Q: What does HSE06@PBE give for Li2ZrWO6 (R3)?
A: The computed smallest direct gap is 5.016 eV.

Q: What does GW (G0W0 from LDA) give for C (Fd3̄m)?
A: The computed smallest direct gap is 7.423 eV.
In the lab, it shows a smallest direct gap of 7.35 eV (diamond).